Calculated properties

According to binary-encounter-Bethe (BEB) theory on G0W0 levels//ωB97X-D3(BJ), gaseous GeMe3(OiPr) (name: isopropoxytrimethylgermane) (remark: not checked against measurements) has a total cross section for ionization by electron impact at 70 eV of 23.8 Å², a total cross section for ionization by electron impact at 100 eV of 23.1 Å², a total cross section for ionization by electron impact at 200 eV of 18.2 Å², a total cross section for ionization by electron impact at 500 eV of 10.6 Å² and a total cross section for ionization by electron impact at 1000 eV of 6.38 Å².
At the binary-encounter-Bethe (BEB) theory on G0W0 levels//ωB97X-D3(BJ) level, gaseous FeBr(CO)4 (name: bromotetracarbonyliron) (remark: not checked against measurements) shows a total cross section for ionization by electron impact at 70 eV of 18.9 Å², a total cross section for ionization by electron impact at 100 eV of 19.3 Å², a total cross section for ionization by electron impact at 200 eV of 16.6 Å², a total cross section for ionization by electron impact at 500 eV of 10.5 Å² and a total cross section for ionization by electron impact at 1000 eV of 6.54 Å².